Calculated properties

compound & symmetry & system & method & remark & result \\
\hline
Ba$_2$MgCdGa$_6$ & C222, no. 21 & - & DFT (PBEsol) & - & near-Fermi-level density of states (DOS, window half-width ≈ 0.4 eV) 0.351 states/eV per atom; modulus of rigidity (Hill average) 31.71 GPa; Hill Young's modulus E$_H$ 78.46 GPa; highest Γ-point phonon frequency of the simulation cell 239.6 cm-1; ΔH$_{mix}$ relative to BaMgGa$_3$ (I$\bar{4}$m2) and BaCdGa$_3$ (I$\bar{4}$m2) 1.341 meV per atom; ν$_{VRH}$ 0.237 \\
Be$_3$Mn$_3$Se$_4$Te$_2$ & P3m1, no. 156 & - & PBEsol+SOC & not the ground state & near-Fermi-level density of states (DOS, window half-width ≈ 0.4 eV) 0.446 states/eV per atom; maximum local spin moment 4.243 Bohr magnetons; largest single-atom μ$_{orb}$ (magnitude) 0.058 Bohr magnetons \\
orthorhombic PtRuLa2Si6 & No. 38 & - & r2SCAN meta-GGA & - & near-Fermi-level density of states (DOS, window half-width ≈ 0.4 eV) 0.310 states/eV per atom; modulus of rigidity (Hill average) 67.22 GPa; Hill Young's modulus E$_H$ 170.4 GPa; highest Γ-point phonon frequency of the simulation cell 408.0 cm-1; ΔH$_{mix}$ relative to LaPtSi$_3$ (I4mm) and LaRuSi$_3$ (I4mm) -13.98 meV per atom; ν$_{VRH}$ 0.267 \\
Co$_2$PtNiAlSi & I2$_1$2$_1$2$_1$, no. 24 & under biaxial strain of -1% in the (100) plane & HSE06 hybrid DFT & - & near-Fermi-level density of states (DOS, window half-width ≈ 0.4 eV) 0.490 states/eV per atom; E$_{strain}$ 2.483 meV per atom; mean biaxial stress (tension positive) -3.033 GPa \\